Computed values

Compound  Space group  Case  Method  Remark  Result
Ba2Ag2SbP  P-6m2  electrons  HSE06 with spin–orbit coupling  -  thermopower at 900 K for a doping level of 1e+18 cm⁻³ 30 μV K⁻¹; thermopower at 900 K for a doping level of 1e+19 cm⁻³ -212 μV K⁻¹; thermopower at 900 K for a doping level of 1e+20 cm⁻³ -308 μV K⁻¹; thermopower at 900 K for a doping level of 1e+21 cm⁻³ -153 μV K⁻¹
BaAuGa  P213  electrons  r2SCAN with spin–orbit coupling  The undoped crystal's own electrons and holes change the coefficient by 10 μV/K or more up to 10²¹ per cm³ at 300 K, up to 10²¹ at 600 K and up to 10²¹ at 900 K, and the second set's often at heavier doping and lower temperature too. Those values, of which some even have their sign reversed, hang on the overlap, and on giving electrons and holes the same relaxation time. r2SCAN can close a real gap. HSE06 gives these bands no gap  thermopower at 900 K for a doping level of 1e+18 cm⁻³ 32 μV K⁻¹; thermopower at 900 K for a doping level of 1e+19 cm⁻³ 32 μV K⁻¹; thermopower at 900 K for a doping level of 1e+20 cm⁻³ 31 μV K⁻¹; thermopower at 900 K for a doping level of 1e+21 cm⁻³ 12 μV K⁻¹
triclinic RbSb₂PO₁₂S₂  #2  electron transport  r2SCAN with spin–orbit coupling  -  thermopower at 900 K for a doping level of 1e+18 cm⁻³ -716 μV K⁻¹; thermopower at 900 K for a doping level of 1e+19 cm⁻³ -518 μV K⁻¹; thermopower at 900 K for a doping level of 1e+20 cm⁻³ -320 μV K⁻¹; thermopower at 900 K for a doping level of 1e+21 cm⁻³ -128 μV K⁻¹
orthorhombic PtHfGe  #62  p-type carriers  r2SCAN with spin–orbit coupling  The undoped crystal's own electrons and holes change the coefficient by 10 μV/K or more up to 10²⁰ per cm³ at 300 K, up to 10²¹ at 600 K and up to 10²¹ at 900 K, and the second set's often at heavier doping and lower temperature too. Those values, of which some even have their sign reversed, hang on the overlap, and on giving electrons and holes the same relaxation time. HSE06 gives these bands no gap  thermopower at 900 K for a doping level of 1e+18 cm⁻³ -23 μV K⁻¹; thermopower at 900 K for a doping level of 1e+19 cm⁻³ -21 μV K⁻¹; thermopower at 900 K for a doping level of 1e+20 cm⁻³ -7 μV K⁻¹; thermopower at 900 K for a doping level of 1e+21 cm⁻³ 74 μV K⁻¹
tetragonal InCuSr₂O₃S  #129  p-type carriers  HSE06 with spin–orbit coupling  -  thermopower at 900 K for a doping level of 1e+18 cm⁻³ 698 μV K⁻¹; thermopower at 900 K for a doping level of 1e+19 cm⁻³ 499 μV K⁻¹; thermopower at 900 K for a doping level of 1e+20 cm⁻³ 301 μV K⁻¹; thermopower at 900 K for a doping level of 1e+21 cm⁻³ 109 μV K⁻¹
orthorhombic Zr₂CaBaO₆  #44  electron transport  r2SCAN with spin–orbit coupling  -  thermopower at 900 K for a doping level of 1e+18 cm⁻³ -754 μV K⁻¹; thermopower at 900 K for a doping level of 1e+19 cm⁻³ -556 μV K⁻¹; thermopower at 900 K for a doping level of 1e+20 cm⁻³ -361 μV K⁻¹; thermopower at 900 K for a doping level of 1e+21 cm⁻³ -182 μV K⁻¹
cubic InAuHf  #216  electron transport  HSE06 with spin–orbit coupling  -  thermopower at 900 K for a doping level of 1e+18 cm⁻³ -208 μV K⁻¹; thermopower at 900 K for a doping level of 1e+19 cm⁻³ -307 μV K⁻¹; thermopower at 900 K for a doping level of 1e+20 cm⁻³ -242 μV K⁻¹; thermopower at 900 K for a doping level of 1e+21 cm⁻³ -91 μV K⁻¹
rocksalt LaP  -  p-type carriers  r2SCAN with spin–orbit coupling  The undoped crystal's own electrons and holes change the coefficient by 10 μV/K or more up to 10¹⁹ per cm³ at 300 K, up to 10²⁰ at 600 K and up to 10²⁰ at 900 K, and the second set's often at heavier doping and lower temperature too. Those values, of which some even have their sign reversed, hang on the gap, and on giving electrons and holes the same relaxation time. r2SCAN usually makes a gap too narrow. HSE06 gives these bands a gap of 0.07 eV  thermopower at 900 K for a doping level of 1e+18 cm⁻³ -33 μV K⁻¹; thermopower at 900 K for a doping level of 1e+19 cm⁻³ -18 μV K⁻¹; thermopower at 900 K for a doping level of 1e+20 cm⁻³ 123 μV K⁻¹; thermopower at 900 K for a doping level of 1e+21 cm⁻³ 161 μV K⁻¹
TlSe-type InGaSe2  I4/mcm  holes  HSE06 with spin–orbit coupling  -  thermopower at 900 K for a doping level of 1e+18 cm⁻³ 8 μV K⁻¹; thermopower at 900 K for a doping level of 1e+19 cm⁻³ 43 μV K⁻¹; thermopower at 900 K for a doping level of 1e+20 cm⁻³ 166 μV K⁻¹; thermopower at 900 K for a doping level of 1e+21 cm⁻³ 57 μV K⁻¹
rhombohedral ZnCd₄O₅  #160  electron transport  r2SCAN with spin–orbit coupling  The undoped crystal's own electrons and holes change the coefficient by 10 μV/K or more up to 10¹⁸ per cm³ at 300 K, up to 10¹⁹ at 600 K and up to 10¹⁹ at 900 K, and the second set's often at heavier doping and lower temperature too. Those values hang on the gap, and on giving electrons and holes the same relaxation time. r2SCAN usually makes a gap too narrow. HSE06 gives these bands a gap of 1.08 eV  thermopower at 900 K for a doping level of 1e+18 cm⁻³ -108 μV K⁻¹; thermopower at 900 K for a doping level of 1e+19 cm⁻³ -111 μV K⁻¹; thermopower at 900 K for a doping level of 1e+20 cm⁻³ -74 μV K⁻¹
monoclinic BeHgTe₂  #8  p-type carriers  HSE06 with spin–orbit coupling  -  thermopower at 900 K for a doping level of 1e+18 cm⁻³ 551 μV K⁻¹; thermopower at 900 K for a doping level of 1e+19 cm⁻³ 357 μV K⁻¹; thermopower at 900 K for a doping level of 1e+20 cm⁻³ 190 μV K⁻¹; thermopower at 900 K for a doping level of 1e+21 cm⁻³ 77 μV K⁻¹
Ca3Mg2Cu2As4  P-3m1  holes  r2SCAN with spin–orbit coupling  The undoped crystal's own electrons and holes change the coefficient by 10 μV/K or more up to 10¹⁸ per cm³ at 600 K and up to 10¹⁹ at 900 K, and the second set's often at heavier doping and lower temperature too. Those values hang on the gap, and on giving electrons and holes the same relaxation time. r2SCAN usually makes a gap too narrow. HSE06 gives these bands a gap of 0.87 eV  thermopower at 900 K for a doping level of 1e+18 cm⁻³ 144 μV K⁻¹; thermopower at 900 K for a doping level of 1e+19 cm⁻³ 282 μV K⁻¹; thermopower at 900 K for a doping level of 1e+20 cm⁻³ 159 μV K⁻¹
tetragonal PdK₂CsF₅  #127  p-type carriers  HSE06 with spin–orbit coupling  The holes are so heavy that they may hop rather than move in bands, which the calculation assumes  thermopower at 900 K for a doping level of 1e+18 cm⁻³ 862 μV K⁻¹; thermopower at 900 K for a doping level of 1e+19 cm⁻³ 664 μV K⁻¹; thermopower at 900 K for a doping level of 1e+20 cm⁻³ 466 μV K⁻¹; thermopower at 900 K for a doping level of 1e+21 cm⁻³ 266 μV K⁻¹
orthorhombic K₂GeAs₂  #72  p-type carriers  r2SCAN with spin–orbit coupling  The undoped crystal's own electrons and holes change the coefficient by 10 μV/K or more up to 10¹⁸ per cm³ at 900 K, and the second set's often at heavier doping and lower temperature too. Those values hang on the gap, and on giving electrons and holes the same relaxation time. r2SCAN usually makes a gap too narrow. HSE06 gives these bands a gap of 1.58 eV  thermopower at 900 K for a doping level of 1e+18 cm⁻³ 536 μV K⁻¹; thermopower at 900 K for a doping level of 1e+19 cm⁻³ 524 μV K⁻¹; thermopower at 900 K for a doping level of 1e+20 cm⁻³ 330 μV K⁻¹; thermopower at 900 K for a doping level of 1e+21 cm⁻³ 144 μV K⁻¹
tetragonal La₂SrS₂F₄  #139  electron transport  HSE06 with spin–orbit coupling  -  thermopower at 900 K for a doping level of 1e+18 cm⁻³ -572 μV K⁻¹; thermopower at 900 K for a doping level of 1e+19 cm⁻³ -374 μV K⁻¹; thermopower at 900 K for a doping level of 1e+20 cm⁻³ -182 μV K⁻¹
B₂O₃-II  -  electron transport  r2SCAN with spin–orbit coupling  -  thermopower at 900 K for a doping level of 1e+18 cm⁻³ -623 μV K⁻¹; thermopower at 900 K for a doping level of 1e+19 cm⁻³ -427 μV K⁻¹; thermopower at 900 K for a doping level of 1e+20 cm⁻³ -248 μV K⁻¹; thermopower at 900 K for a doping level of 1e+21 cm⁻³ -154 μV K⁻¹
Rb2Si4O9  P63/m  electrons  r2SCAN with spin–orbit coupling  -  thermopower at 900 K for a doping level of 1e+18 cm⁻³ -531 μV K⁻¹; thermopower at 900 K for a doping level of 1e+19 cm⁻³ -334 μV K⁻¹; thermopower at 900 K for a doping level of 1e+20 cm⁻³ -154 μV K⁻¹
trigonal Ta₂ZnSr₃O₉  #164  p-type carriers  r2SCAN with spin–orbit coupling  -  thermopower at 900 K for a doping level of 1e+18 cm⁻³ 846 μV K⁻¹; thermopower at 900 K for a doping level of 1e+19 cm⁻³ 647 μV K⁻¹; thermopower at 900 K for a doping level of 1e+20 cm⁻³ 449 μV K⁻¹; thermopower at 900 K for a doping level of 1e+21 cm⁻³ 254 μV K⁻¹
orthorhombic PdBa₂O₃  #71  p-type carriers  r2SCAN with spin–orbit coupling  The undoped crystal's own electrons and holes change the coefficient by 10 μV/K or more up to 10¹⁸ per cm³ at 300 K, up to 10²⁰ at 600 K and up to 10²⁰ at 900 K, and the second set's often at heavier doping and lower temperature too. Those values, of which some even have their sign reversed, hang on the gap, and on giving electrons and holes the same relaxation time. r2SCAN usually makes a gap too narrow. HSE06 gives these bands a gap of 1.70 eV  thermopower at 900 K for a doping level of 1e+18 cm⁻³ -198 μV K⁻¹; thermopower at 900 K for a doping level of 1e+19 cm⁻³ -186 μV K⁻¹; thermopower at 900 K for a doping level of 1e+20 cm⁻³ -8 μV K⁻¹; thermopower at 900 K for a doping level of 1e+21 cm⁻³ 167 μV K⁻¹
hexagonal Nb₄SrO₁₁  #182  p-type carriers  r2SCAN with spin–orbit coupling  -  thermopower at 900 K for a doping level of 1e+18 cm⁻³ 819 μV K⁻¹; thermopower at 900 K for a doping level of 1e+19 cm⁻³ 621 μV K⁻¹; thermopower at 900 K for a doping level of 1e+20 cm⁻³ 423 μV K⁻¹; thermopower at 900 K for a doping level of 1e+21 cm⁻³ 226 μV K⁻¹
rhombohedral B4C  R-3m  electrons  HSE06 with spin–orbit coupling  -  thermopower at 900 K for a doping level of 1e+18 cm⁻³ -785 μV K⁻¹; thermopower at 900 K for a doping level of 1e+19 cm⁻³ -587 μV K⁻¹; thermopower at 900 K for a doping level of 1e+20 cm⁻³ -389 μV K⁻¹; thermopower at 900 K for a doping level of 1e+21 cm⁻³ -194 μV K⁻¹
triclinic ZnKB₃O₆  #2  electron transport  r2SCAN with spin–orbit coupling  -  thermopower at 900 K for a doping level of 1e+18 cm⁻³ -570 μV K⁻¹; thermopower at 900 K for a doping level of 1e+19 cm⁻³ -372 μV K⁻¹; thermopower at 900 K for a doping level of 1e+20 cm⁻³ -185 μV K⁻¹
monoclinic SnZnSbAs  #9  electron transport  HSE06 with spin–orbit coupling  -  thermopower at 900 K for a doping level of 1e+18 cm⁻³ -314 μV K⁻¹; thermopower at 900 K for a doping level of 1e+19 cm⁻³ -253 μV K⁻¹; thermopower at 900 K for a doping level of 1e+20 cm⁻³ -172 μV K⁻¹
orthorhombic V₃BiO₉  #20  electron transport  r2SCAN with spin–orbit coupling  The electrons are so heavy that they may hop rather than move in bands, which the calculation assumes  thermopower at 900 K for a doping level of 1e+18 cm⁻³ -783 μV K⁻¹; thermopower at 900 K for a doping level of 1e+19 cm⁻³ -585 μV K⁻¹; thermopower at 900 K for a doping level of 1e+20 cm⁻³ -386 μV K⁻¹; thermopower at 900 K for a doping level of 1e+21 cm⁻³ -185 μV K⁻¹